orthorhombic CaMn3O4 (Pmn21, orthorhombic) was studied in r2SCAN, where its magnetisation with non-collinear order allowed equals 0.04 T and its net magnetic moment per magnetic atom with unconstrained spin directions equals 0.12 μB. monoclinic Ga2NbO5 (Pc, monoclinic) was studied in r2SCAN, where its volume equals 12 Å^3/atom. triclinic CaGeMn2N4 (P1, triclinic) was studied in r2SCAN, where its largest local moment equals 3.55 μB, its magnetic polarization J equals 0.00 T, its Fermi-level spin polarization magnitude equals 0.00 % and its lowest energy among non-FM spin configurations, referenced to FM equals -113 meV per magnetic atom. tetragonal AlCd2CuSe4 (I-42m, tetragonal) (light: lamp, lifetime: 1, gap: HSE06, bands: semilocal) was studied in HSE06, with r2SCAN's spin-orbit correction, where its calculated energy gap of the cell's light-absorbing material equals 1.73 eV. Within r2SCAN, the (110) surface of Cs2Cu2TiTe4 (C222) is found to have a surface formation energy of 0.3 J/m^2. Within HSE06, cubic AlBiO6Ra2 (Fm-3m, cubic) is found to have a calculated band gap of 0.7 eV. Within PET-MAD, harmonic, on a structure that the potential relaxed and DFT didn't, orthorhombic HfN4Zr2 (Pnma, orthorhombic) is found to have a lowest Γ-point optical phonon frequency from a machine-learned potential (negative if imaginary) of 59 cm^-1, a highest zone-centre mode wavenumber from an ML force field neglecting LO/TO splitting of 773 cm^-1, a lowest cell-doubling zone-boundary phonon frequency (MLIP, imaginary modes shown as negative) of 38 cm^-1, a MLIP minimum phonon frequency ω_min (negative if imaginary, otherwise 0) of 0 cm^-1, a phonon ω_max (MLIP) of 773 cm^-1 and a MLIP-predicted mean phonon wavenumber of 371 cm^-1. Within r2SCAN+rVV10, orthorhombic B4MgO7 (Cmcm, orthorhombic) is found to have a volume of 8 Å^3/atom.